Simulation summary

Formula & Space group & Functional & Remark & Formation energy per atom [eV per atom] \\
\hline
CaYAg$_{2}$Ga$_{4}$ & Amm2 & LDA & doubtful: it includes the strain energy of another functional's geometry & -0.50 \\